Calculated properties

Al$_2$B$_4$SbAs$_5$ (Cm)
functional: DFT-r2SCAN
enthalpy of formation: 0.0 eV atom⁻¹